{"compound": "MoTa₂W₄", "space_group": "R3̄m", "method": "DFT-PBEsol", "mean density of states in a window of roughly ±0.4 eV centred on EF [states/eV per atom]": 0.412}
{"compound": "Ba₂CuO₄Zn", "space_group": "P4/mmm", "system": "Li dopant on a Cu site (Li_Cu), sublattice concentration 1/4", "method": "DFT-HSE06", "mean density of states in a window of roughly ±0.4 eV centred on EF [states/eV per atom]": 0.039}
{"compound": "NiPV", "space_group": "P6̄2m", "system": "O dopant on a P site (O_P) (3-fold site), sublattice concentration 1/9", "method": "DFT (LDA)", "mean density of states in a window of roughly ±0.4 eV centred on EF [states/eV per atom]": 0.964}
{"compound": "HfNiGa", "space_group": "P-62m", "method": "MS-B86bl", "mean density of states in a window of roughly ±0.4 eV centred on EF [states/eV per atom]": 0.392}
{"compound": "B₃Ni₇", "space_group": "P6₃mc", "method": "DFT-r2SCAN", "mean density of states in a window of roughly ±0.4 eV centred on EF [states/eV per atom]": 0.563}
{"compound": "ScNi2Al2", "space_group": "P4/nmm", "system": "Lu substituting for Sc, 1 in 8", "method": "HISS", "mean density of states in a window of roughly ±0.4 eV centred on EF [states/eV per atom]": 0.435}
{"compound": "Ga₅HfIr", "space_group": "P4/mmm", "system": "neutral Hf self-interstitial (Hfᵢ), 28-atom host supercell", "method": "DFT (LDA)", "mean density of states in a window of roughly ±0.4 eV centred on EF [states/eV per atom]": 0.364}
{"compound": "InSbSn", "space_group": "P3m1", "system": "Pb dopant on an In site (Pb_In), sublattice concentration 1/9", "method": "OFR2", "remark": "doubtful", "mean density of states in a window of roughly ±0.4 eV centred on EF [states/eV per atom]": 0.498}
{"compound": "AsIn₃NSb", "space_group": "Cm", "method": "DFT-PBEsol", "mean density of states in a window of roughly ±0.4 eV centred on EF [states/eV per atom]": 0.152}
{"compound": "CuSiY", "space_group": "P4/nmm", "system": "neutral vacancy on the Cu sublattice (V_Cu), 24-atom host supercell", "method": "DFT-PBEsol", "mean density of states in a window of roughly ±0.4 eV centred on EF [states/eV per atom]": 0.435}
{"compound": "Al₆TaV", "space_group": "P4/mmm", "method": "M06-SX", "mean density of states in a window of roughly ±0.4 eV centred on EF [states/eV per atom]": 0.089}
{"compound": "Au3Ag7Sn", "space_group": "P3m1", "system": "neutral O interstitial, 33-atom cell", "method": "vdW-DF2", "mean density of states in a window of roughly ±0.4 eV centred on EF [states/eV per atom]": 0.287}
{"compound": "Ti3VC3", "space_group": "Cmcm", "system": "neutral Ti interstitial, 28-atom cell", "method": "DFT-r2SCAN", "remark": "doubtful: the average over energy may be far from the value at the Fermi level itself, and can even change the other way", "mean density of states in a window of roughly ±0.4 eV centred on EF [states/eV per atom]": 0.432}
{"compound": "AuCu₂Mg₃Y₃", "space_group": "P31m", "system": "neutral Au-on-Cu antisite (Au_Cu), 27-atom host supercell", "method": "DFT-r2SCAN", "mean density of states in a window of roughly ±0.4 eV centred on EF [states/eV per atom]": 0.794}
{"compound": "CoCrV₂", "space_group": "P4/mmm", "method": "DFT-r2SCAN", "remark": "doubtful", "mean density of states in a window of roughly ±0.4 eV centred on EF [states/eV per atom]": 0.765, "spin polarisation of the electronic states near the Fermi level [%]": 64.07, "maximum local spin moment [μ_B]": 1.257}
{"compound": "CuInPd₄", "space_group": "C2/m", "method": "DFT-PBEsol", "mean density of states in a window of roughly ±0.4 eV centred on EF [states/eV per atom]": 0.595}
{"compound": "AlSi₂Sr", "space_group": "P3̄m1", "system": "Sn dopant on an Al site (Sn_Al), 25% Sn-doped", "method": "WC", "mean density of states in a window of roughly ±0.4 eV centred on EF [states/eV per atom]": 0.300}
{"compound": "Ge₂InYb₂", "space_group": "P4/mbm", "system": "Cd dopant on an In site (Cd_In), sublattice concentration 1/6", "method": "DFT-r2SCAN", "remark": "doubtful: two programs disagree under PBEsol", "mean density of states in a window of roughly ±0.4 eV centred on EF [states/eV per atom]": 4.534}
{"compound": "Pd₄Ti₃", "space_group": "R3̄", "method": "HSEsol", "mean density of states in a window of roughly ±0.4 eV centred on EF [states/eV per atom]": 0.585}
{"compound": "AlGaSb₂", "space_group": "C222", "system": "Se dopant on a Sb site (Se_Sb), sublattice concentration 1/16", "method": "r²SCAN+D3(BJ)-ATM", "remark": "doubtful: the cells may differ in a second way, such as a distortion that only some of them made, so their differences needn't come from the stated change", "mean density of states in a window of roughly ±0.4 eV centred on EF [states/eV per atom]": 0.349}
{"compound": "TaNbC2", "space_group": "P4/nmm", "method": "r²SCAN-L", "mean density of states in a window of roughly ±0.4 eV centred on EF [states/eV per atom]": 0.343}
{"compound": "Ta2MoAlN2", "space_group": "P4/nmm", "system": "Zn substituting for Al, 1 in 8", "method": "DFT-PBEsol", "mean density of states in a window of roughly ±0.4 eV centred on EF [states/eV per atom]": 0.305}
{"compound": "Ti4C3O", "space_group": "Cmmm", "system": "neutral O vacancy, 32-atom cell", "method": "DFT-HSE06", "mean density of states in a window of roughly ±0.4 eV centred on EF [states/eV per atom]": 0.234}
{"compound": "Ag₄Pt", "space_group": "R3̄m", "method": "DFT (LDA)", "mean density of states in a window of roughly ±0.4 eV centred on EF [states/eV per atom]": 0.334}